Calculations on MnRuCo2Ni4 (Pmm2) with DFT-PBEsol yield a formation energy of 0.07 eV per atom.